La₃Pd₃Zn (Cmcm) by r2SCAN -> mean atoms-in-molecules (AIM) charge on La 1.32 e, mean atoms-in-molecules (AIM) charge on Pd -1.24 e, mean atoms-in-molecules (AIM) charge on Zn -0.24 e